N4TaTi4 in I4/m, element: N by DFT-r2SCAN → mean binding energy of N in the voids 2.53 eV, swelling on filling with N 1.8 %